Calculations on Ge4MnTa (space group C2/m) (-1.2% uniaxial strain along [010]) with PBEsol yield a lattice parameter a of 8.871 Å, a lattice constant b of 3.278 Å, a c-axis lattice parameter of 6.518 Å, a crystal density of 9.906 g/cm^3, an average nearest-neighbour interatomic distance of 2.621 Å and a minimum first-shell distance around Mn of 2.584 Å.